First-principles data

the Bethe-Salpeter equation for an X-ray absorption spectrum (on r²SCAN's bands) run on rhombohedral CePa2O7 in R-3m, rhombohedral (remark: at one of O's 4 sites) finished: BSE-calculated cross-section σ at the first peak of the oxygen K-edge NEXAFS spectrum = 0.66 Mb
r2SCAN meta-GGA run on MgHf3Co8 in P3m1 finished: average volume per atom = 13.5 Å³ per atom
r²SCANh run on monoclinic tungstic oxide (WO3) in P21/c, monoclinic finished: static εr = 30.5 [experiment: WO3 (monoclinic, P21/c): static permittivity 1000 (298 K, approximate value)]
r2SCAN meta-GGA run on MgCdTe2 in P-4m2, (001) surface finished: γ_surf = 0.37 J m⁻²